DFT results

Crystal & Space group & Functional & Result \\
\hline
CuAu2Pt3 & P-3m1 & HSEsol & calculated bandgap 0.0 eV \\
ZnZrHf3Mg & I4/mmm & DFT (r2SCAN) & density of states within about 0.4 eV of the Fermi energy 0.706 states/eV per atom; polycrystalline shear modulus in the Voigt-Reuss-Hill approximation 43.88 GPa; Hill-averaged Young's modulus 113.0 GPa; highest zone-center phonon frequency of the computed cell 249.7 cm⁻¹; enthalpy of mixing ΔH_mix from the P4/mmm end members MgZr4Zn and MgHf4Zn 10.31 meV per atom; Poisson's ratio (Hill) 0.288 \\